First-principles data

With PBEsol, we obtain for tetragonal Al$_{2}$Ir$_{2}$Fe$_{2}$NiTi in #115 (remark: not the ground state) a magnetic moment of 0.37 μB per atom.
Calculations on rhombohedral copper chromium niobium sulfide Cu$_{2}$Cr$_{3}$NbS$_{8}$ in #166 with LDA yield a magnetic moment of 0.59 μB per atom.
With PBEsol, we obtain for trigonal IrBaSiO$_{6}$ in #149 (sheared by +2.25% between the [0001] and [11-20] axes) a D(E) averaged from about 0.2 eV below to about 0.2 eV above E$_{F}$ of 0.616 states/eV per atom, a near-E$_{F}$ spin polarization of 27.60 % and a maximum site-projected spin moment of 0.660 μB.
Calculations on trigonal intermetallic Co$_{5}$Ag$_{3}$ in #156 (NM calculation) with vdW-DF (remark: doubtful: it includes the strain energy of another functional's geometry) yield a ΔE vs. the FM-initialized calculation of 329.3 meV per Co atom.